Calculated properties

Calculations on the reaction Hf-O-H* + InMe3 → Hf-O-InMe2* + CH4 (next cycle's ligand exchange; following O-H* + HfCl4 → O-HfCl3* + HCl and then O-HfCl3* + H2O → O-HfCl2(OH)* + HCl and then O-HfCl2(OH)* + H2O → O-HfCl(OH)2* + HCl and then O-HfCl(OH)2* + H2O → O-Hf(OH)3* + HCl; the grafted Hf is bonded to one O and one OH of the surface) on hydroxylated α-cristobalite SiO$_{2}$(101) with 4.9 single silanols per nm² (A = 1.63 nm² per surface cell) with transition-state theory on RPBE//r²SCAN+rVV10 (remark: r2SCAN+rVV10 missed its lab check on barriers) yield a log10(rate/s⁻¹) per free site from the gas at 1 Torr, 100 °C of -10.9, a log10(rate/s⁻¹) per free site from the gas at 1 Torr, 200 °C of -8.8, a log10(rate/s⁻¹) per free site from the gas at 1 Torr, 300 °C of -7.3 and a log10(rate/s⁻¹) per free site from the gas at 1 Torr, 400 °C of -6.3.

Calculations on the reaction GeH3CH3(g) → GeH2CH3* + H* (dissociative adsorption) at neighbouring atoms of two dimers in one row (bare Si and bare Si) on 2×1 reconstruction of the clean Si(001) surface (A = 2.36 nm² per surface cell) with transition-state theory on r²SCAN+rVV10 (remark: this method missed its lab check on barriers) yield a log10(rate/s⁻¹) per free site from the gas at 1 Torr, 400 °C of 3.8, a log10(rate/s⁻¹) per free site from the gas at 1 Torr, 600 °C of 3.4, a log10(rate/s⁻¹) per free site from the gas at 1 Torr, 800 °C of 3.3, a log10(rate/s⁻¹) per free site from the gas at 1 Torr, 1000 °C of 3.2, a log10 of the surface reaction rate constant in s⁻¹, starting from the adsorbed state, at 400 °C of 9.9 and a log10 of the surface reaction rate constant in s⁻¹, starting from the adsorbed state, at 600 °C of 10.5.

With transition-state theory on ωB97M-V//r²SCAN+rVV10, we obtain for the reaction H2(g) → H* + H* (dissociative adsorption) at the two atoms of one dimer (bare As and bare As) on adsorbate-free GaAs(001)-β2(2×4) (top dimer, 2.55 nm² surface cell) (remark: r2SCAN+rVV10 missed its lab check on barriers) a log10(rate/s⁻¹) per free site from the gas at 1 Torr, 400 °C of -17.4, a log10(rate/s⁻¹) per free site from the gas at 1 Torr, 550 °C of -13.4 and a log10(rate/s⁻¹) per free site from the gas at 1 Torr, 700 °C of -10.6.

With transition-state theory on rev-vdW-DF2//r²SCAN+rVV10, we obtain for the reaction H2Se(g) → SeH* + H* (dissociative adsorption) at two bonded surface atoms (bare Ge and bare Ge) on hydrogen-passivated germanium (110) surface outside the reaction site (A = 1.36 nm² per surface cell) (remark: r2SCAN+rVV10 missed its lab check on barriers) a log10(rate/s⁻¹) per free site from the gas at 1 Torr, 300 °C of 4.6, a log10(rate/s⁻¹) per free site from the gas at 1 Torr, 400 °C of 4.2, a log10(rate/s⁻¹) per free site from the gas at 1 Torr, 500 °C of 4.0, a log10 of the surface reaction rate constant in s⁻¹, starting from the adsorbed state, at 300 °C of 10.5, a log10 of the surface reaction rate constant in s⁻¹, starting from the adsorbed state, at 400 °C of 10.8 and a log10 of the surface reaction rate constant in s⁻¹, starting from the adsorbed state, at 500 °C of 11.0.

With transition-state theory on HSE06-D3(BJ)//r²SCAN+rVV10 with a ωB97M-V cluster correction, we obtain for the etch step (*N)2(*NH)SiF + HF(g) → (*N)2SiF2···*NH2 (HF adding across the Si-N back bond (to *NH); biaxially strained by +2%) on β-Si$_{3}$N$_{4}$(0001) surface with 6.0 NH$_{2}$ groups and 6.0 NH groups per nm² (simulation cell of 1.56 nm²) (remark: r2SCAN+rVV10 missed its lab check on barriers) a log10(r/s⁻¹) for barrier crossing per vacant site from the gas at 1 Torr and 25 °C of -9.8, a log10(r/s⁻¹) for barrier crossing per vacant site from the gas at 1 Torr and 250 °C of -4.6, a log10(r/s⁻¹) for barrier crossing per vacant site from the gas at 1 Torr and 600 °C of -1.9, a log10 k (k in s⁻¹, reaction from the adsorbed state, 25 °C) of -7.6, a log10 k (k in s⁻¹, reaction from the adsorbed state, 250 °C) of 0.6 and a log10 k (k in s⁻¹, reaction from the adsorbed state, 600 °C) of 4.8.

Calculations on the etch step Cl2(g) → Cl (held as an anion, near the surface but with no covalent bond to it) + Cl (on the site's own Ge and its neighbour Si), with the surface's Ge-Si (the named bond) parted (the first reaction of Cl2 near the Ge-Si dimer bond of (*Si)2(*SiCl)GeCl) on Si0.5Ge0.5(100)-(2×1), with one Cl on each dimer atom (at a site where one Si atom starts bonded to Cl at 2.04, Ge at 2.38, Ge at 2.39, Ge at 2.46 Å, 1.22 nm² cell) with transition-state theory on rev-vdW-DF2//r²SCAN+rVV10 (remark: r2SCAN+rVV10 missed its lab check on barriers; another bond may react more easily; one random arrangement of the alloy) yield a log10(rate/s⁻¹) per free site, from the gas at 1 Torr and 25 °C of -2.7, a log10(rate/s⁻¹) per free site, from the gas at 1 Torr and 250 °C of -0.5, a log10(rate/s⁻¹) per free site, from the gas at 1 Torr and 600 °C of 0.8, a log10 of the surface reaction rate constant in s⁻¹ at 25 °C, from the adsorbed state of 4.3 and a log10 of the surface reaction rate constant in s⁻¹ at 250 °C, from the adsorbed state of 7.5.